DFT results

## beta-silicon nitride [No. 176], B_Si–O_N, N site surrounded by 3 Si atoms averaging 1.74 Å away, m_tot(q = -1) = 1 μB, m_tot(q = -2) = 0 μB, q = -1 not in its ground-state configuration
DD-r²SCAN results
remark: one charge is never the lowest (negative U); the pair isn't bound at some charges; such values missed their lab check
emission linewidth at 0 K for hole capture by the -2 charge state: 0.81 eV

## quartz-type germanium dioxide, Al_Ge defect, μ_tot(q = 0) = 1 μB, μ_tot(q = -1) = 0 μB
HISS results
remark: such values missed their lab check
0 K emission peak width (FWHM) for capture of a CBM electron by the 0 charge state: 0.65 eV